| crystal | symmetry | theory | result |
|---|---|---|---|
| Li2 Nb1 O6 U1 | P2_1/c | HSE | sizes of the largest moments within atomic spheres (U) 0.89 μB |
| C17H20N2 | P2_1 | r2SCAN+rVV10 | energy above hull 149 meV/atom; cohesive energy 4.85 eV/atom; density 1.25 g/cm³ |